Calculated properties

crystal, space group, functional, shear modulus [GPa], Young's modulus [GPa]
intermetallic FeCo5, P-3m1, r2SCAN+rVV10, 112, 286
yttrium tungsten oxide (Y3WO7), C2221, DFT-r2SCAN, 58, 156
intermetallic Ca2Zn6Al, R-3m, r2SCAN+rVV10, 44, 108
strontium iridium oxide (Sr3Ir2O9), R-3c, DFT-r2SCAN, 20, 55
scandium osmium phosphide (ScOsP), P-62m, DFT-r2SCAN, 118, 298
Ti3Ga2N, P4132, DFT-r2SCAN, 108, 268
monazite CrLaO4, -, r2SCAN+rVV10, 45, 120
thulium tantalum gold carbide (Tm7Ta8AuC16), P-1, DFT-r2SCAN, 138, 337
HgZnSiS4, I-4, DFT-r2SCAN, 21, 54
bismuth magnesium oxide (Bi2Mg4O9), P-3c1, r2SCAN+rVV10, 78, 198
cesium potassium copper arsenide (CsK4CuAs2), P63/mmc, r2SCAN+rVV10, 8, 20
gadolinium ruthenium oxide (GdRuO4), C2/c, r2SCAN+rVV10, 78, 203